DFT results

When HfNb$_3$Co$_8$Al$_4$ [Pm$\bar{3}$m, cubic] is calculated with HSE06 (remark: doubtful: it includes the strain energy of another functional's geometry), the formation energy per atom is -0.6 eV atom⁻¹.